the gas-phase reaction Al(NH2)2(NMe2) → Al(NH2)2 + NMe2 was studied in PBE0-D3(BJ), where its Al-N bond distance to the departing ligand in the reactant complex equals 1.775 Å, its total Wiberg-Mayer bond index to the leaving ligand equals 0.83, its relaxed force constant of the cleaved bond, before cleavage equals 381 N/m, its total Bader charge of the departing ligand in the reactant complex equals -0.81 e and its electronic bond dissociation energy without fragment relaxation equals 378 kJ mol⁻¹.
Within rev-vdW-DF2, splitting of chemisorbed N(CH3)3 into adsorbed CH3N(CH2)CH3 and a hydrogen adatom on Al-terminated θ-CuAl2(001) is found to have a C-H separation at the saddle point for the dissociating bond of 1.51 Å, a ν_imag of the transition state (magnitude, slab frozen) of 1168 cm^-1, a net atomic Bader charges summed over the adsorbate in the transition state of -0.97 e and a ΔZPE‡ (forward) of -0.21 eV.
Within r2SCAN ΔSCF on r2SCAN+rVV10 geometries, a Si atom (bonded to C and 3 Cl) of intact adsorbed Si(nPr)Cl3 on Ru(0001) with a quarter monolayer of atomic oxygen adsorbed at hcp hollows in a (2×2) arrangement (surface coverage 0.99 nm⁻²) (remark: not checked against measurements; at best metastable, as a reacted form is lower) is found to have a core-level Si 2p3/2 binding-energy shift (relative to Si bonded to C and 3 Cl in gaseous Si(nPr)Cl3, after adding the adsorbate-free surface's work function) of -0.92 eV, an initial-state part of the Si 2p3/2 shift (relative to Si bonded to C and 3 Cl in gaseous Si(nPr)Cl3, after adding the adsorbate-free surface's work function) of 1.02 eV and a final-state (screening) part of the Si 2p3/2 shift (relative to Si bonded to C and 3 Cl in gaseous Si(nPr)Cl3, after adding the adsorbate-free surface's work function) of -1.94 eV.
Within r2SCAN-D4//PBE0-D3(BJ), the gas-phase reaction InH2(OEt) → InH3 + MeCHO (remark: not checked against measurements) is found to have a ΔrH(298 K) of 104.2 kJ mol⁻¹.
Within DFT-r2SCAN, an O atom (bonded to 2 In and 2 Zn; 3.60 Å from the defect) at interstitial H (charge -1; as H on metal; nearest metals Ga at 1.6 Å, In at 2.2 Å, Zn at 3.2 Å, Zn at 3.3 Å and Zn at 3.3 Å) in In-Ga-Zn oxide (amorphous, 3:1:2 metal atomic ratio) (remark: such values missed their lab check; a learned potential made the glass; usually not the lowest form at this charge) is found to have a ¹⁷O NMR quadrupolar coupling parameter C_Q of 2.55 MHz and an electric field gradient asymmetry parameter of 0.09.
Mo(CO)6 adsorbed on a full inhibitor layer of methanesulfonic acid (bound by MeSO3H + OH* → CH3SO3* + H2O; 3.4 per nm²), less one molecule per cell, on amorphous SiO2 surface with an OH density of 4.1 nm⁻² (lateral cell area: 1.45 nm²) was studied in HSE06-D3(BJ)//r2SCAN+rVV10 (remark: not checked against measurements; one patch of a glass that a learned potential made; the slab has a lower form), where its adsorption energy of the intact molecule, negative when bound equals -0.96 eV.
The reaction [C2F3O2]* + MoO2Cl2 → Cl* + [C2F3O2]MoO2Cl* at a full inhibitor layer of CF3COOH (bound by CF3COOH + OH* → C2O2F3* + H2O; 3.6 per nm²), less one molecule per cell, on amorphous Al2O3 surface with an OH density of 7.2 nm⁻² (lateral cell area: 1.11 nm²) was studied in optB88-vdW//r2SCAN+rVV10 (remark: not checked against measurements; in the adsorbed product the ligand only bridges to the surface; one patch of a glass that a learned potential made; the slab has a lower form), where its reaction energy from the separated reactants to the adsorbed products equals 0.22 eV.
Within HSE06 ΔSCF on r2SCAN geometries, F on O's site next to a vacancy of Si in Si2N2O (space group Cmc21) (charge -3, atom: N with 2 Si at 1.61 Å, 1.9 Å from the defect) (remark: such values missed their lab check) is found to have a N 1s core-electron binding energy shift (ΔCEBE) relative to the pristine lattice of -4.76 eV.
Within ωB97X-D3(BJ), gaseous SbS2⁻ (singlet, anion of: antimony disulfide) is found to have a r(Sb-S) (center to ligand) of 2.255 Å and a S–Sb–S angle of 112 °.
Within r2SCAN on r2SCAN+rVV10 geometries, Sr in place of Hf paired with a vacancy of O at the 180° domain wall on (010) in polar orthorhombic (Pca21) Hf0.5Zr0.5O2 (with the tetragonal pattern kept and the polar layers in register, cations ordered in planes that alternate along c, charge 0, defect at (0, 0, 0) and (0.25, -0.25, 0.25) of the non-polar parent's cell, 3-fold O site, one defect per 53 Å² of wall, wall moving with oxygen staying in its cation tetrahedron) (remark: not checked against measurements) is found to have an activation energy for motion of an equal area of pristine domain wall of 0.158 eV.
An O atom (bonded to 2 Ga and 1 Zn; 3.66 Å from the defect) at interstitial H (charge -1; as a hydroxyl; nearest metals Ga at 2.4 Å, Ga at 2.5 Å, Zn at 2.8 Å, Ga at 2.9 Å and Ga at 3.1 Å) in amorphous InGaZnO4 was studied in HSE06 on r2SCAN geometries (remark: such values missed their lab check; a learned potential made the glass; metals trap two of the electrons, and in HSE06 such forms are almost never as stable as charge +1), where its ¹⁷O NMR quadrupolar coupling parameter C_Q equals 5.88 MHz.
dangling bond on a silicon atom with two nitrogen and one oxygen nearest neighbors, in the vicinity of the Si2N2O/Si(001) interface (3.5 Å into the amorphous Si2N2O from interface 1, total charge 0, reaction: Si• + HCl → Si-Cl + H) was studied in DFT-HSE06 (remark: one path at one site in one model; an end point may not be fully relaxed; the path dips below its start; not checked against measurements), where its energy of the initial state with respect to the neutral dangling bond plus free HCl equals 1.26 eV.
The etch step *NbO + *Cl → NbOCl(g) (the Nb is an adatom, and takes Cl from the terrace) on Nb(110) with 0.8×10¹⁴ cm⁻² Cl adsorbed on the terrace (lateral cell area of 1.23 nm²) was studied in r2SCAN+rVV10 (remark: not checked against measurements; the saddle may be that of another motion), where its kinetic barrier equals 0.47 eV and its reverse activation energy from an intermediate equals 0.26 eV.
Within PBE0-D3(BJ)//ωB97X-D3(BJ), the gas-phase dissociative ionization e⁻ + Ga(acac)2 → Ga(acac) + acac⁺ (rearranged) + 2 e⁻ (acac: acetylacetonato) (remark: not checked against measurements) is found to have a 0 K thermochemical threshold energy of 10.36 eV.
gaseous RuO2Br2⁻ (doublet, anion of: dibromodioxoruthenium) was studied in r2SCAN-D4//ωB97X-D3(BJ), where its electronic energy of the quartet relative to the doublet equals 0.12 eV.
Ce-doped monoclinic ZrO2 (P21/c) with 12.5% of cation sites substituted (fully relaxed Zr28Ce4O64 supercell, one special quasi-random structure) was studied in DFT-r2SCAN, where its mean static relative permittivity at constant strain equals 21.8, its smallest principal component of the clamped static dielectric tensor equals 18.8, its intermediate principal value of the clamped static dielectric tensor equals 22.3 and its largest principal static relative permittivity ε^S equals 24.3.